First-principles data

HSE06 hybrid DFT run on Mg5ScS6 in No. 12 finished: calculated band gap = 0.74 eV
r2SCAN meta-GGA run on SrMgInSn2 in No. 119 finished: size of the Mg NMR quadrupolar coupling CQ = 1.28 MHz, highest-frequency Mg NQR line = 0.385 MHz, Vzz(In) = 3.68 ×10²¹ V/m², indium electric field gradient (EFG) asymmetry parameter = 0.00, size of the In NMR quadrupolar coupling CQ = 68.7 MHz, highest-frequency In NQR line = 11.5 MHz
HSE06 hybrid DFT run on γ-zinc chloride finished: calculated band gap = 5.40 eV
r2SCAN+U shifted to the HSE06 gap run on Fe2AlO2(BO3) in No. 55 finished: long-wavelength refractive index = 1.87, electronic contribution to the dielectric constant = 3.51, n at 589 nm = 1.91, Δn (long-wavelength limit) = 0.072, double refraction for 589 nm light = 0.077, Abbe number (νd) = 34
r2SCAN meta-GGA run on Ba2Ag3AlGe4 in P-4m2 finished: ρ = 6.64 g/cm3
r2SCAN+rVV10 run on RbUBr6 in R-3 finished: energy above the convex hull = 0.0 meV atom⁻¹, E_coh = 3.59 eV per atom, ρ = 4.84 g/cm3, formation enthalpy with spin-orbit coupling = -1.639 eV per atom
r2SCAN meta-GGA run on Y2FeSi in No. 38 finished: Y 4d orbital occupancy per atom = 2.1, yttrium 4d band centre (filled states only, Fermi level at zero) = -1.69 eV, Fe 3d orbital occupancy per atom = 6.6, iron 3d band centre (filled states only, Fermi level at zero) = -2.64 eV, Si 3p orbital occupancy per atom = 3.3, silicon 3p band centre (filled states only, Fermi level at zero) = -2.37 eV
r2SCAN meta-GGA run on Mg17GaAl11 in No. 8 finished: N(EF) = 0.32 per eV per atom
r2SCAN meta-GGA run on SrLa2Ru in No. 164 finished: interband ε2 at 0.5 eV = 57, interband ε2 at 0.75 eV = 33, interband ε2 at 1 eV = 21, interband ε2 at 1.25 eV = 18, interband ε2 at 1.5 eV = 18, interband ε2 at 2 eV = 17
r2SCAN meta-GGA run on La3Zn2 in No. 139 finished: La 5d orbital occupancy per atom = 2.6, lanthanum 5d band centre (filled states only, Fermi level at zero) = -1.31 eV, La 4f orbital occupancy per atom = 0.1, lanthanum 4f band centre (filled states only, Fermi level at zero) = -0.80 eV, Zn 3d orbital occupancy per atom = 9.9, zinc 3d band centre (filled states only, Fermi level at zero) = -7.16 eV
r2SCAN+U run on beryllium chromite (BeCr2O4) in No. 62 finished: separation of the two highest valence bands in the VBM spin channel = 0.00 eV
r2SCAN+rVV10 run on C3H16As2N2O8 in C2/c finished: electron effective mass for density of states calculations = 0.83 mₑ, Nc at 300 K = 1.9e+19 per cm³, gap to the next-higher conduction band = 0.47 eV, effective hole mass = 41 mₑ, mh* (DOS) = 27 mₑ, valence band effective density of states Nv at 300 K = 3.5e+21 per cm³
r2SCAN meta-GGA run on Ba2Pd5Sn4 in Fmmm finished: R at λ = 450 nm = 39 %, R at λ = 550 nm = 46 %, R at λ = 633 nm = 48 %, R at λ = 650 nm = 48 %
HSE06 hybrid DFT run on NiCo(TeO3)2 in C2 finished: calculated band gap = 3.69 eV
r2SCAN meta-GGA run on K3LiPb2O6 in No. 12 finished: electron effective mass for density of states calculations = 0.42 mₑ, Nc at 300 K = 6.8e+18 per cm³, gap to the next-higher conduction band = 2.34 eV, effective hole mass = 4.0 mₑ, mh* (DOS) = 15 mₑ, valence band effective density of states Nv at 300 K = 1.4e+21 per cm³
r2SCAN+rVV10 shifted to the HSE06 gap run on C12H6N2S3 in No. 2 finished: n (λ = 589 nm, E at 17° to a) = 1.73, index of refraction at 589 nm for light polarized 49° from the c-axis = 2.04, principal refractive index at 589 nm (41° from b) = 2.60